DFT results

HfF4(100), ligand transfer F* + Ga(CH3)3 → CH3* + GaF(CH3)2, which hands CH3 to a top Hf atom (originally bonded to 6 F), 1.52 nm² cell
functional: rev-vdW-DF2//r²SCAN+rVV10
remark: r2SCAN+rVV10 missed its lab check on barriers; a lower path may exist
activation barrier relative to the adsorbed state: 0.15 eV
ΔETS (relative to the separated reactants): -0.61 eV
barrier for the reverse step, starting from the adsorbed products: 0.16 eV

(101)-oriented alpha-cristobalite SiO2 with a silanol number of 4.9 OH/nm2 (all single silanols), reaction O-SiMe(OMe)2* + H2O → O-SiMe(OH)(OMe)* + MeOH (co-reactant's ligand exchange; following O-H* + SiMe(OMe)3 → O-SiMe(OMe)2* + MeOH; the grafted Si is bonded to one O of the surface), 1.63 nm² cell
functional: rev-vdW-DF2//r²SCAN+rVV10
remark: r2SCAN+rVV10 missed its lab check on barriers; a higher saddle may lie on the way
energy barrier relative to the adsorbed reactants: 1.16 eV
ΔETS (vs. separated reactants): 0.47 eV
ΔE‡_rev (adsorbed products → TS): 1.17 eV

slab of Si(110) whose top-layer atoms are each capped with one H, etch step (*Si)(*SiH)SiCl2 + HCl(g) → (*Si)SiCl3 + *SiH2 (HCl breaking the Si-Si chain bond; once the site has reacted with 1 HCl), 1.25 nm² cell
functional: HSE06-D3(BJ)//r²SCAN+rVV10
remark: r2SCAN+rVV10 missed its lab check on barriers
activation barrier relative to the adsorbed reactants: 1.79 eV

slab of Ge(110) whose top-layer atoms are each capped with one H, etch step (*Ge)(*GeH)2Ge(OCH3) + HCl(g) → (*Ge)(*GeH)GeCl(OCH3) + *GeH2 (HCl breaking the Ge-Ge chain bond), 1.36 nm² cell
functional: rev-vdW-DF2//r²SCAN+rVV10
remark: r2SCAN+rVV10 missed its lab check on barriers
activation barrier relative to the adsorbed reactants: 1.71 eV
ΔETS vs. isolated reactants: 1.36 eV
reverse barrier: 0.80 eV

Si0.5Ge0.5(100)-(2×1):H surface (one H per dimer atom), reaction Si-H* + Sn(NMe2)4 → Si-Sn(NMe2)3* + HNMe2 (ligand exchange on a hydrogen-ended surface), 1.22 nm² cell
functional: RPBE//r²SCAN+rVV10
remark: not checked against measurements; one random arrangement of the alloy; the saddle may be that of another motion
activation barrier relative to the adsorbed state: 0.34 eV
energy of the transition state above the separated reactants: 1.02 eV
ΔE‡_rev (adsorbed products): 0.01 eV

β-Si3N4(0001) with 6.0 NH2 and 6.0 NH per nm², reaction N-Zr(C5H5)(NMe2)2* + NH3 + NH3 → N-Zr(C5H5)(NH2)(NMe2)* + HNMe2 + NH3 (co-reactant's ligand exchange; following N-H* + ZrCp(NMe2)3 → N-Zr(C5H5)(NMe2)2* + HNMe2; the grafted Zr is bonded to one NH of the surface), 1.50 nm² cell
functional: HSE06-D3(BJ)//r²SCAN+rVV10
remark: r2SCAN+rVV10 missed its lab check on barriers
energy barrier relative to the adsorbed reactants: 0.76 eV
ΔETS (vs. separated reactants): 0.18 eV
ΔE‡_rev (adsorbed products → TS): 0.48 eV
overall barrier for reaction and desorption, taken as the largest uphill energy difference from any earlier to any later state: 0.79 eV

hydroxylated (0001) slab of hexagonal La2O3 bearing 10.0 OH per square nanometer of surface, reaction O-H* + O-AlMeCl* → (O)2AlCl* + CH4 (later ligand exchange; following O-H* + AlMe2Cl → O-AlMeCl* + CH4; the grafted Al is bonded to one O and one OH of the surface), 1.20 nm² cell
functional: r²SCAN+rVV10
remark: this method missed its lab check on barriers
E_act: 1.86 eV
ΔE‡_rev (adsorbed products): 0.90 eV

a-CaMgSi2O6, reaction Si-O + HF → Si-F + H-O of one molecule with one Si-O bond, at one 1.62 Å bond picked for a low transition state, with the attacked Si bonded to 4 O, and the leaving O to 1 Si and 2 Mg at angles of 110° and 120° to the bond
functional: r²SCAN on r²SCAN+rVV10 geometries
remark: barely checked against measurements; a learned potential made the glass; other bonds change too; probably about 0.2 eV too low, to judge by coupled cluster on molecules; the search is unsure in glasses with a metal; the highest of 2 saddles; includes the molecule's move from another atom, where it may react more easily; the attacked bond doesn't fully break
barrier height from the molecule's lowest-energy configuration adjacent to the bond: 0.10 eV